First-principles data

a free film of brookite (Pbca) TiO2 (in H2O at Δμ = -1.0 eV (reference: free H2O molecule at 0 K), bulk-plus-surface energy model only) was studied in r2SCAN on r2SCAN+rVV10 geometries (remark: the same calculation in r2SCAN+rVV10 missed its lab check; probably wrong, as the bulk phases come out in the wrong order), where its thickness above which it is more stable than the rutile (P42/mnm) phase (at that phase's density) equals 2.0 nm.